DFT results

## monoclinic rhodium scandium bromide (RhScBr6) (space group No. 5)
HSE06+D3 results
ρ: 4.452 g/cm^3
average nearest-neighbor distance ⟨d_NN⟩: 2.507 Å
a: 6.500 Å
b: 11.24 Å
c-axis length: 6.736 Å
conventional-cell β: 108.0 degrees

## tetragonal Ru2CoAl3 intermetallic (space group No. 123)
SevenNet-l3i5 (machine-learned potential) results
formation energy: -0.67 eV per atom

## rhombohedral Li2TlPBr6 (space group No. 148)
LDA results
formation energy: -1.14 eV per atom

## hexagonal Nb4Au3 intermetallic (space group No. 191)
HSE06 results
mean atomic volume: 17.7 Å^3/atom